Task: estimate the r2SCAN+rVV10 result for the reaction [C6H5S]* + Mo(CO)6 → [C6H5S]Mo(CO)5* + CO at a full inhibitor layer of benzenethiol (bound by PhSH → C6H5S* + ½ H2; 2.8 per nm²), less one molecule per cell, on clean TiN(100) (in-plane cell area 1.78 nm²).
Answer: Bader partial charge on the reacting S atom in the transition-state structure -0.38 e, Bader partial charge on the reacting Mo atom in the transition-state structure 1.46 e and Bader partial charge on the reacting C atom in the transition-state structure 1.03 e

Task: estimate the ωB97M-V//r2SCAN+rVV10 result for the reaction F* + HfCp(NMe2)3 → NMe2* + Hf(C5H5)F(NMe2)2 (HfCp(NMe2)3 = (cyclopentadienyl)tris(dimethylamido)hafnium) on a-HfO2 (F coverage: 6.7 nm⁻²) (in-plane cell area 1.19 nm²) (remark: r2SCAN+rVV10 missed its lab check on barriers; one patch of a glass that a learned potential made; the saddle may be that of another motion; the slab has a lower form).
Answer: ΔE‡ (from the adsorbed state) 1.21 eV and TS energy relative to separated reactants -1.35 eV